Computed values

Task: estimate the DSH result for Ca3N2 (P-3m1).
Answer: calculated energy band gap 3.21 eV
Experiment gives Ca3N2 (α, anti-bixbyite, Ia-3) a band gap of 1.55 eV.